Computed values

## Sn₃Ni₂RhSc₃ (P-62m, #189)
PBEsol+DMFT results
largest persistent d-electron local moment in the paramagnet: 0.037 μB
instantaneous d-shell moment (maximum over sites): 1.132 μB
m*/m_band: 1.080

## Zn₂BeSeTe₂ (P3m1, #156)
PET-OMAD-S (machine-learned potential) results
volume per atom: 24.1 A^3/atom